Computed values

Within r2SCAN, AuYSi (11-20) (space group #187) (10.7 Å film) is found to have a mean distance to the nearest neighbour of 2.634 Å, a distance between the film's outermost nuclei of 8.843 Å and a shortest distance between two atoms of 2.401 Å.
The (11-20) surface of KBiSeTe (space group R3m) (8.7 Å film) was studied in HSE06, where its mean distance to the nearest neighbour equals 2.887 Å, its distance between the film's outermost nuclei equals 7.147 Å and its shortest distance between two atoms equals 2.667 Å.
Within r2SCAN, AgLa₂Si (010) (space group #11) (4.4 Å film) is found to have a mean distance to the nearest neighbour of 2.930 Å, a distance between the film's outermost nuclei of 3.579 Å and a shortest distance between two atoms of 2.886 Å.
Within r2SCAN, ordered Mg₀.₅Zn₀.₅S (110) (space group #122) (7.8 Å film) is found to have a mean distance to the nearest neighbour of 2.308 Å, a distance between the film's outermost nuclei of 6.195 Å and a shortest distance between two atoms of 2.242 Å.
Within r2SCAN, the (110) surface of Ti4CoAg (space group P4/mmm) (8.3 Å film) is found to have a mean distance to the nearest neighbour of 2.635 Å, a distance between the film's outermost nuclei of 6.301 Å and a shortest distance between two atoms of 2.452 Å.
The (11-20) surface of Sc2PBi (space group R3m) (3.7 Å film) was studied in r2SCAN, where its mean distance to the nearest neighbour equals 2.587 Å, its distance between the film's outermost nuclei equals 3.176 Å and its shortest distance between two atoms equals 2.467 Å.
The (010) surface of BaAgBiTe3 (space group P21/m) (6.8 Å film) was studied in HSE06, where its mean distance to the nearest neighbour equals 2.921 Å, its distance between the film's outermost nuclei equals 5.395 Å and its shortest distance between two atoms equals 2.716 Å.
ordered PbS₀.₂₅Se₀.₂₅Te₀.₅ (010) (space group #12) (11.0 Å film) was studied in r2SCAN, where its mean distance to the nearest neighbour equals 2.946 Å, its distance between the film's outermost nuclei equals 9.174 Å and its shortest distance between two atoms equals 2.815 Å.
An ultrathin sheet of TlCaBr₃ (space group #11) (2 layers) was studied in r2SCAN+rVV10, where its mean distance to the nearest neighbour equals 2.930 Å, its height between the outermost atoms equals 10.61 Å and its mean spacing of the layers equals 6.603 Å.
Within PBEsol, a (101) thin film of PtV₈ (about 11 Å thick ({310} on the underlying cubic axes), with Cr for the outermost V) is found to have a mean distance to the nearest neighbour of 2.431 Å, a height between the outermost atoms of 9.897 Å and a distance from a replaced site to the nearest atom of the rest of the film of 2.252 Å.
Within HSE06, AuCuCs₂Cl₂Br₄ (100) (space group #139) (3.7 Å film) is found to have a mean distance to the nearest neighbour of 2.598 Å, a distance between the film's outermost nuclei of 3.460 Å and a shortest distance between two atoms of 2.101 Å.
A (100) film of La3Ir (about 11 Å thick, with Y for the outermost La) was studied in PBEsol, where its mean distance to the nearest neighbour equals 2.782 Å, its height between the outermost atoms equals 9.732 Å and its distance from a replaced site to the nearest atom of the rest of the film equals 2.629 Å.